## isolated slab with 6 metal-atom layers built from bulk antipolar Pbca Hf0.5Zr0.5O2 in the (001) orientation, indexed on a 10.0 × 5.2 × 5.1 Å cell, Hf and Zr in alternate planes, bare, doped with 2 Gd for Hf and 1 O vacancy per 53 Å² cell, dopants in the second cation layer
PBEsol on r2SCAN+rVV10 geometries results
remark: not checked against measurements; includes a lasting rearrangement of the host
solution energy (taking up bixbyite Gd2O3 and giving off monoclinic HfO2): -0.406 eV per Gd
change on doping in the vacuum-level step (face near the dopants minus far face): 1.04 eV

## free-standing (010) slab of polar orthorhombic (Pca21) HfO2 with 6 cation layers, polar axis c, 2×1 cell, bare, doped with 2 Gd for Hf and 1 O vacancy per 53 Å² cell, dopants in the middle layers
PBEsol on r2SCAN+rVV10 geometries results
remark: not checked against measurements; includes the doped film's leaving its phase
solution energy (taking up bixbyite Gd2O3 and giving off monoclinic HfO2): -0.465 eV per Gd